First-principles data

[DFT (r2SCAN)] Cl at a Σ = 11 (332)[1-10] symmetric tilt GB in body-centred cubic Mo, lowest-energy site, one solute atom per 0.93 nm²: distance between the chlorine solute and its closest molybdenum neighbor = 2.28 Å, Bader charge of the Cl solute = -0.94 e, Cl solute Voronoi volume = 13.4 Å3